{"formula": "an extra In atom in fluorosilicate glass (SiOF) with 7% F", "case": "mean over cells' lowest sites", "xc": "r2SCAN+rVV10 on r2SCAN geometries", "remark": "not checked against measurements; the glass is a bond-switching model", "(1+/0) charge transition level above the VBM [eV]": 5.10}